DFT results

## low-density amorphous structure of InGaZnO$_{4}$ at 4.75 grams per cubic centimetre, O atom (bonded to 2 Ga and 1 Zn; 3.01 Å from the defect) at interstitial H (charge -1; as H on metal; nearest metals Ga at 1.6 Å, Zn at 2.1 Å, Ga at 3.2 Å, Zn at 3.4 Å and In at 3.7 Å)
LAK on r2SCAN geometries results
remark: such values missed their lab check; a learned potential made the glass; usually not the lowest form at this charge; the sign means little, as η is near 1
quadrupole coupling C_Q of ¹⁷O: 3.48 MHz

## amorphous In-Zn oxide (In:Zn = 1:1), O atom (bonded to 3 In and 1 Zn; 3.15 Å from the defect) at an O vacancy (charge 0; the missing O was bonded to 3 In and 1 Zn; nearest metals Zn at 1.8 Å, In at 2.0 Å, In at 2.5 Å, In at 2.7 Å and Zn at 2.8 Å)
HSE06 on r2SCAN geometries results
remark: such values missed their lab check; a learned potential made the glass
quadrupole coupling C_Q of ¹⁷O: -2.84 MHz

## a-InGaZnO (In:Ga:Zn = 4:2:3), O atom (bonded to 1 Ga and 2 Zn; 2.81 Å from the defect) at interstitial H (charge -1; as a hydroxyl; nearest metals Zn at 2.4 Å, Ga at 2.5 Å, Zn at 3.0 Å, In at 3.2 Å and Ga at 3.3 Å)
r2SCAN results
remark: such values missed their lab check; a learned potential made the glass; it may ionize in a larger cell; metals trap two of the electrons, and in HSE06 such forms are almost never as stable as charge +1; includes a lasting rearrangement of the glass
quadrupole coupling C_Q of ¹⁷O: 4.95 MHz
field-gradient asymmetry η: 0.25

## a-InGaZnO (In:Ga:Zn = 1:3:2), O atom (bonded to 2 In and 2 Zn; 3.63 Å from the defect) at interstitial H (charge +1; as a hydroxyl; nearest metals Ga at 2.4 Å, Zn at 2.6 Å, In at 2.6 Å, Ga at 2.7 Å and Zn at 2.9 Å)
HSE06 on r2SCAN geometries results
remark: such values missed their lab check; a learned potential made the glass
quadrupole coupling C_Q of ¹⁷O: -2.37 MHz

## amorphous GaZnO_x (Ga/Zn = 1/1), O atom (bonded to 1 Ga and 2 Zn; 3.72 Å from the defect) at interstitial H (charge -1; as a hydroxyl; nearest metals Ga at 2.4 Å, Zn at 2.4 Å, Zn at 2.7 Å, Zn at 3.1 Å and Zn at 3.2 Å)
HSE06 on r2SCAN geometries results
remark: such values missed their lab check; a learned potential made the glass; metals trap two of the electrons, and in HSE06 such forms are almost never as stable as charge +1; includes a lasting rearrangement of the glass
quadrupole coupling C_Q of ¹⁷O: 5.14 MHz

## amorphous In-Ga-Zn oxide (In:Ga:Zn = 10:1:1), O atom (bonded to 3 In at 2.07 to 2.19 Å), defect-free, quenched sample 2
HSE06 on r2SCAN geometries results
remark: such values missed their lab check; a learned potential made the glass
quadrupole coupling C_Q of ¹⁷O: 3.45 MHz

## amorphous InGaO_x (In/Ga = 2/1), O atom (bonded to 2 In and 1 Ga at 1.94 to 2.16 Å), pristine structure from quench run 1
HSE06 on r2SCAN geometries results
remark: such values missed their lab check; a learned potential made the glass
quadrupole coupling C_Q of ¹⁷O: 4.74 MHz

## amorphous In-Ga-Zn oxide (In:Ga:Zn = 4:1:1), O atom (bonded to 2 In and 1 Ga; 3.69 Å from the defect) at interstitial H (charge -1; as a hydroxyl; nearest metals Ga at 2.5 Å, Zn at 2.7 Å, In at 2.7 Å, Zn at 3.1 Å and In at 3.2 Å)
r2SCAN results
remark: such values missed their lab check; a learned potential made the glass; it may ionize in a larger cell; metals trap two of the electrons, and in HSE06 such forms are almost never as stable as charge +1
quadrupole coupling C_Q of ¹⁷O: 4.97 MHz
field-gradient asymmetry η: 0.05

## amorphous InZnO_x (In/Zn = 5/1), O atom (bonded to 3 In; 3.23 Å from the defect) at an O vacancy (charge +2; the missing O was bonded to 3 In; nearest metals In at 2.0 Å, In at 2.3 Å, In at 2.7 Å, In at 3.2 Å and In at 3.3 Å)
r2SCAN results
remark: such values missed their lab check; a learned potential made the glass
quadrupole coupling C_Q of ¹⁷O: 5.73 MHz
field-gradient asymmetry η: 0.86

## amorphous In-Ga-Zn oxide (In:Ga:Zn = 1:1:4), O atom (bonded to 1 Ga and 3 Zn at 1.87 to 2.06 Å), defect-free, quenched sample 4
r2SCAN with semicore states results
remark: such values missed their lab check; a learned potential made the glass
quadrupole coupling C_Q of ¹⁷O: -3.35 MHz

## amorphous Ga$_{2}$O$_{3}$ (a-Ga$_{2}$O$_{3}$), O atom (bonded to 3 Ga at 1.86 to 2.02 Å), pristine structure from quench run 1
LAK on r2SCAN geometries results
remark: such values missed their lab check; a learned potential made the glass
quadrupole coupling C_Q of ¹⁷O: 4.08 MHz

## a-InGaZnO (In:Ga:Zn = 2:1:2), O atom (bonded to 1 In and 2 Ga; 2.96 Å from the defect) at an O vacancy (charge 0; the missing O was bonded to 1 In, 1 Ga and 1 Zn; nearest metals Ga at 1.6 Å, Zn at 1.6 Å, In at 2.0 Å, In at 3.5 Å and Ga at 3.6 Å)
HSE06 on r2SCAN geometries results
remark: such values missed their lab check; a learned potential made the glass
quadrupole coupling C_Q of ¹⁷O: -3.60 MHz

## amorphous InGaO_x (In/Ga = 1/1), O atom (bonded to 3 In and 1 Ga; 3.51 Å from the defect) at interstitial H (charge +1; as a hydroxyl; nearest metals Ga at 2.4 Å, In at 2.7 Å, Ga at 2.8 Å, In at 2.9 Å and In at 3.1 Å)
LAK on r2SCAN geometries results
remark: such values missed their lab check; a learned potential made the glass; includes a lasting rearrangement of the glass
quadrupole coupling C_Q of ¹⁷O: 3.54 MHz

## amorphous InGaO_x (In/Ga = 3/1), O atom (bonded to 1 In and 2 Ga at 1.84 to 2.08 Å), pristine structure from quench run 2
r2SCAN with semicore states results
remark: such values missed their lab check; a learned potential made the glass
quadrupole coupling C_Q of ¹⁷O: 5.63 MHz

## a-InGaZnO (In:Ga:Zn = 5:1:3), O atom (bonded to 3 In and 1 Zn at 1.97 to 2.52 Å), pristine structure from quench run 1
LAK on r2SCAN geometries results
remark: such values missed their lab check; a learned potential made the glass
quadrupole coupling C_Q of ¹⁷O: 3.76 MHz

## amorphous In-Ga oxide (In:Ga = 1:5), O atom (neighbours Ga at 1.81 Å (which has 4 O), Ga at 1.97 Å (5 O), In at 2.10 Å (5 O); 2.43 Å from the defect) at interstitial H (charge -1; as H on metal; nearest metals Ga at 1.5 Å, Ga at 2.5 Å, In at 2.5 Å, Ga at 3.0 Å and Ga at 3.2 Å)
HSE06 on r2SCAN geometries results
remark: such values missed their lab check; a learned potential made the glass; usually not the lowest form at this charge; includes a lasting rearrangement of the glass; the sign means little, as η is near 1
quadrupole coupling C_Q of ¹⁷O: 4.92 MHz
field-gradient asymmetry η: 0.94